When a free-standing (112) film of 4 cation layers cut from tetragonal (P42/nmc) Hf0.5Zr0.5O2 (indexed on a 3.6 × 3.6 × 5.2 Å cell, Hf and Zr in alternate planes, bare) is calculated with one-shot HSE06 on r2SCAN+rVV10 orbitals and geometries (remark: not checked against measurements; the film left that phase as it relaxed, and what it became depends on the search; the k-mesh can miss a band edge), the energy from the valence band maximum to the vacuum level (average of both surfaces) is 6.46 eV, the electron affinity χ (two-surface average) is 1.50 eV and the theoretical electronic band gap (counting any surface states) is 4.96 eV.
We ran one-shot HSE06 on r2SCAN+rVV10 orbitals and geometries on an M-phase (P21/c) HfO2 (-111) film with 5 layers of metal ions and vacuum on both sides (double-sided HF adsorption, 4 per side per 44 Å² cell) (remark: not checked against measurements; sensitive to the arrangement of H; the k-mesh can miss a band edge) and found that its energy from the valence band maximum to the vacuum level (average of both surfaces) is 7.46 eV, its electron affinity χ (two-surface average) is 1.56 eV and its theoretical electronic band gap (counting any surface states) is 5.91 eV.
When a substrate-free ZrO2 film with a thickness of 8 cation layers, cut parallel to the (101) plane of the polar Pca21 crystal (bulk P along [001], 3 surface oxygen per face per 37 Å² cell replaced, each by 2 fluorine atoms) is calculated with r2SCAN+rVV10 (remark: the same calculation in HSE06 missed its lab check; it may have no barrier to the lower form; only metastable; the k-mesh can miss a band edge), the IP (bulk VBM, P⁺ surface) is 8.85 eV and the bulk-referenced ionization potential of the negatively polarized surface is 9.89 eV.